First-principles data

Na2Pt2B [P4/mbm] was studied in r2SCAN, where its net magnetization equals 0.0 μB/atom.
Within r2SCAN+rVV10, SnPbP4N8 [Pc] is found to have a net magnetization of 0.0 μB/atom.
Within r2SCAN+D4, vulcanite copper(II) telluride [Pmmn] is found to have a net magnetization of 0.0 μB/atom.
Within r2SCAN, HfGaN2 [P3m1] is found to have a net magnetization of 0.0 μB/atom.
Within r2SCAN+rVV10, PrClF2 [R-3m] (remark: 4f moments left out) is found to have a net magnetization of 0.0 μB/atom.
hexagonal WSi2 [P6222] was studied in r2SCAN, where its net magnetization equals 0.0 μB/atom.
Within r2SCAN+rVV10, In2Ba4Te2S5 [P4/mbm] is found to have a net magnetization of 0.0 μB/atom.
Cr4YC4 [P4_2/nmc] was studied in r2SCAN, where its net magnetization equals 0.0 μB/atom.